Calculated properties

ScF3 bulk [Pm-3m], etch reaction ScF3(s) + pyridine(g) → ScF3(py)(g) (py = pyridine) | r²SCAN+rVV10 | overall reaction energy per atom removed 2.15 eV
(-111) surface of β-ZrF4, reaction Zr* + 4 F* + 2 HCl(g) → Zr vacancy + ZrF2Cl2(g) + 2 HF(g) at a top Zr atom (originally bonded to 6 F), 1.80 nm² supercell | ωB97M-V//r²SCAN+rVV10 (remark: r2SCAN+rVV10 missed its lab check on which materials etch) | overall reaction energy per atom removed 3.18 eV
HfF4 bulk [C2/c], etch reaction HfF4(s) + 3 CH3SH(g) → HfF(SCH3)3(g) + 3 HF(g) | HSE06-D3(BJ)//r²SCAN+rVV10 (remark: only r2SCAN+rVV10 has a lab check's verdict) | overall reaction energy per atom removed 4.85 eV
adsorbate-free Y2O3(111) (bixbyite), reaction Y* + 3 HCl(g) + pyridine(g) → Y vacancy holding 3 H + YCl3(py)(g) (py = pyridine) at a top Y atom (originally bonded to 5 O), 1.94 nm² supercell | ωB97M-V//r²SCAN+rVV10 (remark: not checked against measurements) | overall reaction energy per atom removed -1.73 eV
fluorinated monoclinic HfO2(-111) surface at a F coverage of 18.3 nm⁻², reaction Hf* + 4 F* + CF3COOH(g) → Hf vacancy + HfF3(CF3COO)(g) + HF(g) at a top Hf atom (originally bonded to already come out onto the surface, 6.3 Å from its site, and has 6 F), on a reconstructed surface, cell area 1.31 nm² | r²SCAN+rVV10 (remark: this method missed its lab check on which materials etch; the surface has many rebuilt forms, and lower ones may exist; the surface is metastable, as it has a lower form) | overall reaction energy per atom removed 3.09 eV
CoCl2 bulk [R-3m], etch reaction CoCl2(s) + 2 Hhfac(g) → Co(hfac)2(g) + 2 HCl(g) | RPBE//r²SCAN+rVV10 (remark: only r2SCAN+rVV10 has a lab check's verdict; another spin state is close in energy) | overall reaction energy per atom removed 0.47 eV
Cu(111) with a single adatom, reaction Cu* + HCl(g) + 2 PMe3(g) → CuCl(PMe3)2(g) + 0.5 H2(g) at the added Cu atom (originally bonded to 3 Cu), 1.37 nm² supercell | r²SCAN+rVV10 (remark: not checked against measurements) | overall reaction energy per atom removed -2.11 eV
fluorinated α-Al2O3(0001), with 10.2 F per nm², reaction Al* + 3 F* + 3 HCOOH(g) → Al vacancy + Al(HCOO)3(g) + 3 HF(g) at a top Al atom (originally bonded to 3 F and 3 O), in a rebuilt form of the surface, 1.37 nm² cell | r²SCAN+rVV10 (remark: this method missed its lab check on which materials etch; the starting site has a lower form; the surface has many rebuilt forms, and lower ones may exist) | overall reaction energy per atom removed 4.52 eV
fluorinated monoclinic ZrO2(-111) surface at a F coverage of 18.0 nm⁻², reaction Zr* + 4 F* + HI(g) → Zr vacancy + ZrF3I(g) + HF(g) at a top Zr atom (originally bonded to already come out onto the surface, 6.4 Å from its site, and has 6 F), on a reconstructed surface, cell area 1.33 nm² | ωB97M-V//r²SCAN+rVV10 (remark: r2SCAN+rVV10 missed its lab check on which materials etch; the surface has many rebuilt forms, and lower ones may exist; the surface is metastable, as it has a lower form) | overall reaction energy per atom removed 2.89 eV
ZrF4 bulk [C2/c], etch reaction ZrF4(s) + 2 NH3(g) → ZrF4(NH3)2(g) | rev-vdW-DF2//r²SCAN+rVV10 (remark: only r2SCAN+rVV10 has a lab check's verdict) | overall reaction energy per atom removed 0.21 eV
NiF2(110) surface, reaction Ni* + 2 F* + Sn(acac)2(g) → Ni vacancy + NiF(acac)(g) + SnF(acac)(g) at a top Ni atom (originally bonded to 5 F), 1.20 nm² supercell | ωB97M-V//r²SCAN+rVV10 (remark: r2SCAN+rVV10 missed its lab check on which materials etch) | overall reaction energy per atom removed 4.64 eV
fluorinated bixbyite In2O3(111) with 3.4 F/nm², reaction In* + 3 F* + C2H6(g) → In vacancy + InF2(C2H5)(g) + HF(g) at a top In atom (originally bonded to 3 O and 3 F), 1.78 nm² supercell | r²SCAN+rVV10 (remark: this method missed its lab check on which materials etch) | overall reaction energy per atom removed 7.10 eV
α-AlF3(01-12) with a single AlF3 ad-unit, reaction Al* + 3 F* + C2H6(g) → AlF2(C2H5)(g) + HF(g) at the added Al atom (originally bonded to 5 F), 1.92 nm² supercell | r²SCAN+rVV10 (remark: this method missed its lab check on which materials etch) | overall reaction energy per atom removed 5.38 eV
ZnF2(110) surface, reaction Zn* + 2 F* + H2(g) → Zn vacancy + ZnHF(g) + HF(g) at a top Zn atom (originally bonded to 5 F), 1.65 nm² supercell | rev-vdW-DF2//r²SCAN+rVV10 (remark: r2SCAN+rVV10 missed its lab check on which materials etch) | overall reaction energy per atom removed 3.31 eV
InF3 bulk [R-3c], etch reaction InF3(s) + 3 HCl(g) → InCl3(g) + 3 HF(g) | RPBE//r²SCAN+rVV10 (remark: only r2SCAN+rVV10 has a lab check's verdict) | overall reaction energy per atom removed 0.26 eV
bulk Ga2O3 [C2/m], etch reaction 1/2 Ga2O3(s) + 3 HCl(g) + PMe3(g) → GaCl3(PMe3)(g) + 1.5 H2O(g) | rev-vdW-DF2//r²SCAN+rVV10 (remark: only r2SCAN+rVV10 has a lab check's verdict) | overall reaction energy per atom removed -1.68 eV
SnF4 bulk [I4/mmm], etch reaction SnF4(s) + HCl(g) → SnF3Cl(g) + HF(g) | RPBE//r²SCAN+rVV10 (remark: only r2SCAN+rVV10 has a lab check's verdict) | overall reaction energy per atom removed -0.10 eV
YF3(010) surface, reaction Y* + 3 F* + 3 Hacac(g) → Y vacancy + Y(acac)3(g) + 3 HF(g) at a top Y atom (originally bonded to 8 F), 1.66 nm² supercell | HSE06-D3(BJ)//r²SCAN+rVV10 (remark: r2SCAN+rVV10 missed its lab check on which materials etch) | overall reaction energy per atom removed 4.52 eV
amorphous-state AlOF, reaction Al* + 3 F* + 3 CH4(g) → Al vacancy + Al(CH3)3(g) + 3 HF(g) at a top Al atom (originally bonded to 4 F and 2 O), on a reconstructed surface, cell area 1.39 nm² | r²SCAN+rVV10 (remark: this method missed its lab check on which materials etch; one site of one small amorphous model) | overall reaction energy per atom removed 11.56 eV
F-terminated wurtzite ZnO(10-10) with 11.9 F/nm², reaction Zn* + 2 F* + 2 PMe3(g) → Zn vacancy + ZnF2(PMe3)2(g) at a top Zn atom (originally bonded to 4 F and 1 O), 1.34 nm² supercell | RPBE//r²SCAN+rVV10 (remark: not checked against measurements; the surface is metastable, as it has a lower form) | overall reaction energy per atom removed 0.21 eV
fluorinated monoclinic ZrO2(-111), with 18.0 F per nm², reaction Zr* + 4 F* + 3 Hacac(g) → Zr vacancy + ZrF(acac)3(g) + 3 HF(g) at a top Zr atom (originally bonded to already come out onto the surface, 6.4 Å from its site, and has 6 F), in a rebuilt form of the surface, 1.33 nm² cell | r²SCAN+rVV10 (remark: this method missed its lab check on which materials etch; the surface has many rebuilt forms, and lower ones may exist; the surface is metastable, as it has a lower form) | overall reaction energy per atom removed 2.33 eV
MgCl2(10-14) surface, reaction Mg* + 2 Cl* + 2 CH3OH(g) → Mg vacancy + Mg(OCH3)2(g) + 2 HCl(g) at a top Mg atom (originally bonded to 5 Cl), 1.56 nm² supercell | HSE06-D3(BJ)//r²SCAN+rVV10 (remark: r2SCAN+rVV10 missed its lab check on which materials etch) | overall reaction energy per atom removed 5.31 eV
FeCl2(10-14) surface, reaction Fe* + 2 Cl* + CO(g) → Fe vacancy + FeCl2(CO)(g) at a top Fe atom (originally bonded to 5 Cl), 1.50 nm² supercell | rev-vdW-DF2//r²SCAN+rVV10 (remark: not checked against measurements; includes a rearrangement of the surface; its electronic state is in doubt; the vacancy's form may be peculiar to r2SCAN+rVV10) | overall reaction energy per atom removed 0.55 eV
NiCl2(10-14) surface, reaction Ni* + 2 Cl* + 2 H2O(g) → Ni vacancy + Ni(OH)2(g) + 2 HCl(g) at a top Ni atom (originally bonded to 5 Cl), 1.44 nm² supercell | HSE06-D3(BJ)//r²SCAN+rVV10 (remark: r2SCAN+rVV10 missed its lab check on which materials etch) | overall reaction energy per atom removed 5.07 eV
amorphous-state GaF3, reaction Ga* + 3 F* + Al(CH3)3(g) → Ga vacancy + GaF2(CH3)(g) + AlF(CH3)2(g) at a top Ga atom (originally bonded to 5 F), 1.39 nm² supercell | r²SCAN+rVV10 (remark: this method missed its lab check on which materials etch; one site of one small amorphous model) | overall reaction energy per atom removed 1.49 eV